Simulation summary

Calculations on a Pca2_1 HfO₂ (111) slab in vacuum (2 cation layers) (polar axis along c, 4 H₂O adsorbed on each surface and 1 H⁺ transferred from the positive to the negative surface per 45 Å² cell) with HSE06 on r²SCAN+rVV10 geometries (remark: not checked against measurements; some molecules are loosely bound and turn easily; sensitive to the arrangement of H) yield a vacuum level step across the film (positive-polarization side minus negative-polarization side) of 1.06 eV and a shift in bulk-based ionization potential from the bare-slab value (averaged over both surfaces) of -1.70 eV.